Calculated properties

Crystal, Space group, Functional, Magnetic moment [μB/atom]
intermetallic PdPtBi2, P-3m1, r2SCAN, 0.00
V2Mo2C3 (vanadium molybdenum carbide), C2/m, r2SCAN, 0.00
Ba2PtO2H2S2, C2/m, r2SCAN, 0.00
intermetallic Mn9CoAl10, P4/m, r2SCAN, 0.07